Calculated properties

Q: What does r²SCAN+U give for the (1-10) surface of strontium cobalt tungstate (Sr2CoWO6) (No. 2) (outermost layer half a plane of Co, subsurface SrO2, from the bulk band edges)?
A: The electron affinity (EA) is 2.0 eV.

Task: estimate the DFT-r2SCAN result for the (11-21) surface of strontium zinc niobate (Sr3ZnNb2O9) (No. 164) (outermost layer O (out of NbO2), subsurface NbO (out of NbO2) and SrO, from the bulk band edges).
Answer: electron affinity (EA) 3.0 eV

Task: estimate the DFT-HSE06 result for the (011) surface of LiTbO2 (Pnma) (ending in O over Li, from the bulk band edges) (remark: 4f levels left out).
Answer: electron affinity (EA) 0.2 eV

Task: estimate the DFT-HSE06 result for Sr3PdIrO6(010) surface (No. 15) (outermost layer Sr2O2, subsurface Sr, from the bulk band edges).
Answer: electron affinity (EA) 1.8 eV

Q: What does DFT-HSE06 give for Ba2SeO5(100) surface (No. 107) (outermost layer 2 O, subsurface Ba2SeO, from the bulk band edges)?
A: The electron affinity (EA) is 3.0 eV.

Q: What does DFT-r2SCAN give for PtAsP(210) surface (No. 198) (outermost layer P, subsurface half a plane of Pt, As, As and As, from the bulk band edges)?
A: The electron affinity (EA) is 4.6 eV.

Q: What does DFT-r2SCAN give for Ba2Hf3O8(110) surface (No. 12) (outermost layer O, subsurface O and Ba, from the bulk band edges)?
A: The electron affinity (EA) is 0.8 eV.

Q: What does DFT-r2SCAN give for SrEr2O4(001) surface (No. 62) (outermost layer O, subsurface O and Sr, from the bulk band edges) (remark: 4f levels left out)?
A: The electron affinity (EA) is 1.3 eV.